compound, space group, case, method, remark, result, measured
C26H17F2NO4, "P-1, No. 2", at 6 gigapascals, HSE06+D3(BJ), doubtful: the cell isn't fully relaxed; without LO-TO splitting, top zone-centre optical mode 3353 cm⁻¹, -
Zr3Pt2NiGe3 (zirconium platinum nickel germanide), "P3m1, No. 156", biaxially strained by +1% in the (11-20) plane, PET-OMAD-S (machine-learned potential), -, energy relative to the unstrained structure 2.670 meV/atom; average in-plane stress (σ_xx + σ_yy)/2 (tensile > 0) 2.310 GPa, -
Sr3Fe2O4F2, "I4/mmm, No. 139", -, PET-OMat-S (machine-learned potential), -, lowest ω_opt(Γ) (< 0 if imaginary) -74.66 cm⁻¹, -
BaCu2O2 (barium copper oxide), "I41/amd, No. 141", "under biaxial strain of +3% in the (001) plane, other dimensions fixed", CHGNet 0.3.0 (machine-learned potential), -, energy relative to the unstrained structure 10.75 meV/atom; average in-plane stress (σ_xx + σ_yy)/2 (tensile > 0) 3.063 GPa, -
Ni3Ag5, Cmmm, spins alternating (100) planes, r2SCAN, doubtful: it includes the strain energy of another functional's geometry, ΔE relative to the ferromagnetic (FM) start -1.05 meV per Ni atom, -
CuTa2O6, Cmmm, -, rMS-RPBEl, doubtful: it includes the strain energy of another functional's geometry, formation enthalpy -2.1 eV per atom, -
intermetallic NbAu2Co, "P4/mmm, No. 123", -, PBEsol+DMFT, -, long-time d-shell moment in the paramagnet (maximum over sites) 0.552 μB; largest equal-time local magnetic moment of any d shell 1.855 μB; ratio of the quasiparticle effective mass to the band mass 1.485, -
intermetallic Co4PtCu, "P-6, No. 174", -, EAM (force field), without LO-TO splitting, top zone-centre optical mode 307 cm⁻¹, -
CsTlTcFCl5, "P4mm, No. 99", -, LDA, -, average DOS within approximately ±0.4 eV of the Fermi level 0.862 states/eV per atom, -
BaCrO4 (barium chromium oxide), "I41/a, No. 88", under uniaxial strain of -0.5% in the [100] direction, r2SCAN, -, length of lattice vector c 13.24 Å; D_calc 4.463 g cm⁻³; avg. NN distance r_NN 1.841 Å; smallest first-neighbour distance of chromium 1.656 Å; distance from chromium to the furthest atom in its first coordination sphere 1.657 Å; average strain perpendicular to the loading direction 0.219 %, unstrained BaCrO4 (Pnma): density = 4.498 g/cm³ (293 K)
intermetallic Pt7In, "Fm-3m, No. 225", -, TASK, doubtful, average DOS within approximately ±0.2 eV of the Fermi level 1.003 states/eV per atom, -
2H delafossite CuAlO2, -, under uniaxial strain of +0.8% in the [11-20] direction, vdW-DF-C09, -, calculated band gap 2.0 eV, -